Simulation summary

Calculations on PbAl2ZrO6 (R32) with DFT (PBE) yield an orientationally averaged effective hole mass (harmonic average) of 1.363 m0.

Calculations on trigonal magnesium cadmium zinc selenide MgCdZnSe3 (#156) with DFT (PBEsol) (remark: doubtful) yield a one-third of the trace of the high-frequency dielectric tensor of 6.675 and a directionally averaged long-wavelength refractive index of 2.583.

With DFT (PBEsol), we obtain for tetragonal C3Si (#115) (biaxially strained by +2% in the (001) plane, cell otherwise fixed) a theoretical Eg (direct) of 1.578 eV.

Calculations on monoclinic PtS2Se2Ta (#12) with DFT (LDA) yield an electronic density of states near the Fermi level (within about 0.2 eV) of 0.586 states/eV per atom.